Calculated properties

Calculations on molybdenum at an interstitial site in baddeleyite-type hafnium oxide (q = -3, S = 1/2, approximately C1 symmetry) with hybrid DFT (HSE06) (remark: this charge is never the stable one) yield a net spin on all the Hf atoms of 0.22 electrons, a net spin on all the Mo atoms of 0.48 electrons and a net spin on all the O atoms of 0.29 electrons.
With DFT (r2SCAN), we obtain for the Σ5 (310)[001] symmetric tilt grain boundary in bcc Fe (remark: this method missed its lab check; r2SCAN probably overstates its magnetism) a grain boundary energy of 1.430 J/m² and an excess volume per area of 0.35 Å.
With DFT (r2SCAN), we obtain for an O atom (bonded to 1 In, 1 Ga and 2 Zn; 2.47 Å from the defect) at an O vacancy holding one H (charge -1; as H on metal; the missing O was bonded to 3 In and 1 Zn; nearest metals Zn at 1.7 Å, In at 2.0 Å, In at 2.3 Å, In at 2.3 Å and Zn at 3.0 Å) in InGaZnO4 with an amorphous structure (remark: not checked against measurements; a learned potential made the glass; it may ionize in a larger cell; metals trap two of the electrons, and in HSE06 such forms are almost never as stable as charge +1; without the cell's charged background, about 0.2 eV higher per unit of positive charge; with the core hole its sign may differ) an initial-state O 1s binding-energy shift (relative to its element's mean in the defect-free film) of -0.32 eV and an initial-state O 1s binding-energy shift (relative to the same atom without the defect) of -0.07 eV.
Calculations on Ba1 Pb1 [Cmcm, #63] (with b the longest axis and c the shortest) with PBEsol + Boltzmann transport with electron-phonon scattering (remark: the same calculation in r2SCAN missed its lab check on Hall coefficients for a constant mean free path; so anisotropic that a polycrystal's value can lie far from the mean) yield an ordinary weak-field Hall coefficient at 295 K (negative if electron-like) (field along a) of -21.5 ×10⁻¹⁰ m³/C, an ordinary weak-field Hall coefficient at 295 K (negative if electron-like) (field along b) of -6.90 ×10⁻¹⁰ m³/C, an ordinary weak-field Hall coefficient at 295 K (negative if electron-like) (field along c) of -28.7 ×10⁻¹⁰ m³/C, an ordinary weak-field Hall coefficient at 295 K (negative if electron-like) (averaged over directions) of -19.0 ×10⁻¹⁰ m³/C and a phonon-limited Hall mobility at 295 K (from the means over directions) of 37 cm²/(V s).
Calculations on polar orthorhombic (Pca21) ZrO2 with Ca on 3.12% of the cation sites and compensating vacancies on 1.56% of the O sites (stress-free, one quasi-random Zr31CaO63 cell, uniform polarization reversal with oxygen crossing the cation planes, through Pbcm) with DFT-LDA (remark: the same calculation in r2SCAN+rVV10 missed its lab check; real films switch at far lower fields) yield an intrinsic coercive field from the path's steepest slope (forward) of 15.4 MV/cm and an intrinsic coercive field from the path's steepest slope (backward) of 15.4 MV/cm.
With PBE0-D3(BJ)//ωB97X-D3(BJ), we obtain for the gas-phase ion-pair formation e⁻ + SiEt(NMe2) → SiEt⁺ + NMe2⁻ + e⁻ (remark: not checked against measurements) a thermochemical threshold energy at 0 K of 10.25 eV.
With r2SCAN+rVV10, we obtain for F atom adsorbed on the clean Al(111) surface (adsorbate surface density 0.91 × 10¹⁸ m⁻²) a deformation energy of the surface of 0.17 eV, an interaction energy of the deformed adsorbate and surface of -5.29 eV, a nonlocal dispersion term of the adsorption energy of -0.03 eV, a zero-point energy change on adsorption of 0.05 eV and a highest harmonic wavenumber of the adsorbate of 737 cm-1.
Calculations on interstitial N at the Si-terminated NiSi2(111)/Ta-terminated WC-type TaN(0001) coincidence interface (areal solute density 1/0.88 nm⁻², commensurate 7:12 surface cells, θ = 10.9°, ε(TaN) = -1%, -1%) with DFT (PBEsol) (remark: the same calculation in r2SCAN missed its lab check; an idealized interface, with no sites tried inside the TaN; the conductor would break within itself first) yield a Rice-Wang change in the work of separation per solute atom (negative if embrittling) (solute on the NiSi2 fracture surface) of 1.59 eV.